First-principles data

When K₃Na₂AgTe₃ (Amm2, No. 38) is calculated with SevenNet-l3i5 (machine-learned potential) (remark: doubtful: the cell and its end members may not have kept one structure), the mixing enthalpy with respect to P6̄2m KNaTe and P6̄2m KAgTe is 3.887 meV per atom.